First-principles data

Compound & Space group & Case & Functional & Remark & Result \\
\hline
reaction NbH(Cp)* → NbH* + (Cp)* on Si-terminated NbSi2(10-12) & - & - & rev-vdW-DF2 & this method missed its lab check; no saddle, and the path may rise further & energy of the proposed path's top above the adsorbed reactant 2.57 eV \\
elementary step CH3C* → CH3* + C* on Al3Ti(110) with Al termination & - & - & harmonic transition-state theory on r²SCAN+rVV10//rev-vdW-DF2 & the same calculation in rev-vdW-DF2 missed its lab check on barriers & log10 of the forward rate constant in s⁻¹ (200 °C) -5.8; log10 of the forward rate constant in s⁻¹ (300 °C) -2.5; log10 of the forward rate constant in s⁻¹ (400 °C) -0.2 \\
scission of AlBrCl2* into AlCl2* and Br* on γ-TiAl(110) terminated by Al & - & - & harmonic transition-state theory on optB88-vdW//rev-vdW-DF2 & the same calculation in rev-vdW-DF2 missed its lab check on barriers & log10 of the forward rate constant in s⁻¹ (200 °C) 11.1; log10 of the forward rate constant in s⁻¹ (300 °C) 11.4; log10 of the forward rate constant in s⁻¹ (400 °C) 11.6; log10 of the backward rate constant in s⁻¹ (300 °C, per site at unit coverages) 11.7; log10 of the reaction probability per collision from the gas (300 °C) 0.0 \\
antiparallel bilayer of WSe2 in AbA CbC stacking & - & site order: bottom to top, uppercase = anion & r²SCAN+rVV10 & not checked against measurements & valence band maximum relative to the vacuum above (at Γ) -5.269 eV; share of the valence band maximum on layer 1 from the bottom 50 %; share of the valence band maximum on layer 2 from the bottom 50 %; conduction band minimum relative to the vacuum above (at K) -3.657 eV; share of the conduction band minimum on layer 1 from the bottom 50 %; share of the conduction band minimum on layer 2 from the bottom 50 % \\
α-Al2O3 & R-3c, No. 167 & point defect Be_Al, charge-state-specific ground-state geometry & HSE06 & not checked against measurements & relaxation volume (charge -1, Fermi level at the valence band top) -0.3 Å³; relaxation volume (charge -1, Fermi level at the conduction band bottom) -8.5 Å³; slope of the formation energy with tensile biaxial strain in the (001) plane (charge -1, Fermi level at the valence band top) -18 meV/%; slope of the formation energy with tensile strain under uniaxial stress along [100] (charge -1, Fermi level at the valence band top) -6 meV/% \\
Ni/Si-terminated NiSi(111) with one Si atom in the outermost plane replaced by Mo & - & lattice parameters b < a < c & rev-vdW-DF2 & this method missed its lab check on pure metals; run without spin, though it may be magnetic; a whole plane shifted sideways, so it may depend on the slab's size; metastable, as a structure with a displaced host atom lies lower & substitution energy (Mo taken from solid Mo, Si returned to solid Si) 2.33 eV; segregation energy (from the like site 4.9 Å deep, negative if this site is favored) -0.34 eV \\
one Ru atom adsorbed on Co(0001) containing 25 at.% Ru in the topmost layer & - & - & r²SCAN+rVV10 & not checked against measurements; the added element's arrangement is assumed & hopping diffusion barrier in the easiest direction 0.538 eV \\
reaction Ir(MeCp)(chd)(g) + 9/4 CH3OH(g) → Ir(s) + 6 C2H4(g) + 9/4 CO(g) & - & chd: 1,3-cyclohexadiene & CCSD(T) with measured sublimation enthalpies & - & reaction enthalpy at 298 K 3.22 eV \\
dissociation step C2(a) → 2 C(a) on Al3Sc(111) with an outermost layer of Al and Sc atoms & - & - & RPBE//rev-vdW-DF2 & the surface itself rearranges & activation barrier from the adsorbed reactant 1.43 eV \\
t-phase (P42/nmc) ZrO2 containing 12.5 at.% La on a cation basis and compensating V_O on 3.12% of the O sites, with La successively filling adjacent cation planes parallel to (001) of the polar phase & - & Zr28La4O62 supercell, zero stress & HSE06 & not checked against measurements; the tetragonal cell is distorted, and is tetragonal only on average & shortest edge of the pseudocubic cell 5.147 Å; middle edge of the pseudocubic cell 5.199 Å; longest edge of the pseudocubic cell 5.207 Å \\
ordered Hf0.5Zr0.5O2 & Pc, No. 7 & point defect Zn_Hf, ordered alloy, lowest-energy configuration for each charge state & HSE06 & a doubtful state; not checked against measurements & transition level above valence band (0/-2) 1.41 eV; pressure coefficient of the transition level's height above the valence band (0/-2) -4 meV/GPa; pressure coefficient of the transition level's depth below the conduction band (0/-2) 15 meV/GPa \\
cubic In2O3 & - & point defect K_In, In position of site symmetry S6, defect charge -2, electron-phonon scattering not included & PBEsol (partly with r²SCAN force constants) + T-matrix and Boltzmann transport & the same calculation in r2SCAN missed its lab check on dopants that give free carriers; the defect's scattering is probably a little low; rough, as an atom is too loosely held to be harmonic & threshold defect concentration (lowering the lattice thermal conductivity at 300 K by 10%) 7.9e+19 cm⁻³ \\
α-cristobalite SiO2(101) with a single-silanol density of 4.9 nm⁻² & - & reaction O-SiH2(NEt2)* + NH2 → O-SiH2(NEtCHMe)* + NH3 (hydrogen abstraction by a radical; following O-H* + SiH2(NEt2)2 → O-SiH2(NEt2)* + HNEt2; the grafted Si is bonded to one O of the surface), simulation cell of area 1.63 nm² & RPBE//r²SCAN+rVV10 & not checked against measurements; depends by tenths of an eV on whether the radical is hydrogen-bonded; depends on whether the radical takes a hydrogen bond & activation barrier (from the adsorbed state) 0.09 eV; transition-state energy (relative to the separated reactants) 0.09 eV; reverse barrier (from the adsorbed products) 0.80 eV; overall barrier (largest rise from any state to a later one, desorption included) 0.09 eV \\
H-terminated Ge(111) (one H per surface Ge atom) & - & etch step (*Ge)3GeF + HF(g) + H2O(g) → (*Ge)2GeF2 + *GeH + H2O(g) (HF breaking the Ge-Ge back bond, with H2O as the proton's relay), in-plane cell area of 1.25 nm² & r²SCAN+rVV10 & its k-points omit Γ, so the gap may be too wide & highest occupied level of the slab (before the step, relative to vacuum) -4.99 eV; lowest unoccupied level of the slab (before the step, relative to vacuum) -3.50 eV; highest occupied level of the slab (after the step, with any gaseous product gone, relative to vacuum) -5.20 eV \\
clean AlAs(110) surface & - & reaction Mg(C5H5)2(g) → MgC5H5* + C5H5* (dissociative adsorption; MgC5H5 goes to the As atom and C5H5 to the Al atom) at two bonded surface atoms (bare Al and bare As), surface supercell of 1.36 nm² & rev-vdW-DF2//r²SCAN+rVV10 & r2SCAN+rVV10 missed its lab check on barriers; the saddle covers only part of the step & activation barrier (from the adsorbed state) 0.12 eV; transition-state energy (relative to the separated reactants) -0.81 eV \\
gaseous AlMe(hfac)⁻ & - & singlet, anion of: (hexafluoroacetylacetonato)(methyl)aluminium & ωB97X-D3(BJ) & a ground state's spin is unsure & Hirshfeld charge on the Al atom 0.71 e; Hirshfeld charge on the methyl ligand -0.20 e; Hirshfeld charge on the hexafluoroacetylacetonato ligand -1.5 e \\
Pd in place of one Si atom in the top plane of the Si-terminated tetragonal MoSi2(112) surface & - & - & rev-vdW-DF2 & metastable, as the impurity lies lower away from the site & height of Pd above the clean surface's top atoms 0.33 Å; displacement of Pd from the lattice site 0.38 Å; distance from Pd to the nearest Si 2.50 Å; distance from Pd to the nearest Mo 2.73 Å; Bader charge of Pd -0.39 e; largest displacement of a host atom 0.20 Å \\
hydroxylated monoclinic ZrO2(-111), with 4.5 bridging OH per nm² & - & reaction [C4H8O]H* + HfCl4 → [C4H8O]HfCl3* + HCl at a full inhibitor layer of butanal (bound by butanal + H* → C4H9O*; 3.0 per nm²), 1.33 nm² cell, gas at 10 Pa & transition-state theory on optB88-vdW//r²SCAN+rVV10 & not checked against measurements; an unconfirmed saddle; the separated products may be too high; with estimated vibrations & log10 of the net rate per site in s⁻¹, ignoring competing reactions (150 °C) 4.2; log10 of the net rate per site in s⁻¹, ignoring competing reactions (250 °C) 4.1; log10 of the net rate per site in s⁻¹, ignoring competing reactions (350 °C) 4.1 \\
bare Cu(100) & - & ordered monolayer of the phosphonic acid C4H11O3P (R-PO(OH)2 → RPO3* + H2, R = butyl), 3.94 molecules per nm², 1 per cell & optB88-vdW on rev-vdW-DF2 geometries & not checked against measurements; noisy by about 0.05 eV & work function of the uncoated surface 4.82 eV \\
Al(N(CH3)2)2[CH3C(NCH3)2] surface species on the Al/Rh-terminated (110) facet of RhAl & - & Me-amd: N,N'-dimethylacetamidinate & rev-vdW-DF2 & this method missed its lab check on binding energies & harmonic free energy of adsorption at 10 Pa (200 °C) -0.65 eV; harmonic free energy of adsorption at 10 Pa (300 °C) -0.26 eV; harmonic free energy of adsorption at 10 Pa (400 °C) 0.13 eV \\
single gas-phase pair of neutral Y and Ba atoms & - & lowest electronic state obtained, classical binary collision, repulsive part of the potential only, barium on yttrium at rest, incident energy in the lab frame & scalar-relativistic r²SCAN & not checked against measurements & nuclear stopping cross section (at 254 eV) 719 eV Å²; nuclear stopping cross section (at 763 eV) 1320 eV Å²; nuclear stopping cross section (at 2545 eV) 2340 eV Å²; nuclear stopping cross section (at 7634 eV) 3730 eV Å² \\
RuAl & Pm-3m & Mg on Al's site, rich limits set by the pure elements or spontaneous vacancies, ignoring other compounds & r²SCAN & not checked against measurements & solution energy (Ru-rich, Mg from bulk Mg) 0.52 eV; solution energy (Al-rich, Mg from bulk Mg) 1.94 eV \\
low-density non-crystalline InGaZnO4 (mass density 5.24 g/cm³) & - & Zn atom (bonded to 3 O; to 4 O without the defect; 2.76 Å from the defect) at an O vacancy (charge +2; the missing O was bonded to 1 Ga and 3 Zn; nearest metals Zn at 1.8 Å, Ga at 2.0 Å, Zn at 2.8 Å, Zn at 2.8 Å and In at 3.5 Å) & r²SCAN & not checked against measurements; a learned potential made the glass; includes a lasting rearrangement of the glass; without the cell's charged background, about 0.2 eV higher per unit of positive charge; with the core hole its sign may differ & initial-state Zn 1s binding-energy shift (relative to its element's mean in the defect-free film) 0.48 eV; initial-state Zn 1s binding-energy shift (relative to the same atom without the defect) 0.72 eV \\
interstitial H at the coincidence interface of C54 TiSi2(001) with Ru(0001) & - & area per solute atom 0.79 nm², surface unit cell ratio 1:3, rotation angle 29.9°, Ru strain 2% and 1.4%, axis convention a < b < c & r²SCAN & not checked against measurements; an idealized interface, with no sites tried inside the Ru; the conductor would break within itself first & free-surface segregation energy from an interstitial site in bulk TiSi2 (negative if bound) (solute on the Ru fracture surface) -1.18 eV \\